| Crystal | Symmetry | Case | Theory | Remark | Electron effective mass [electron masses] |
|---|---|---|---|---|---|
| indium monoiodide (InI) | Cmcm | +0.8% [010] uniaxial strain | rev-vdW-DF2 | - | 0.23 |
| ZrTi3O8 | Cm | - | GFN1-xTB (tight binding) | doubtful | 3.04 |
| ordered Hf0.75Zr0.25Se2 | C2/m | +2% (100) biaxial strain | DFT (PBE) | doubtful | 0.52 |
| monoclinic HfO2 | P21/c | +1% biaxial strain in the (001) plane | DFT (PBE) | - | 1.45 |